1. cubic Ca6Mg2N (Fm-3m): r²SCAN volume scaling exponent of the magnetic moment -0.36, K 28.3 GPa
2. orthorhombic Zr3Ti2Zn3 (Immm): r²SCAN volume scaling exponent of the magnetic moment 2.00, K 111 GPa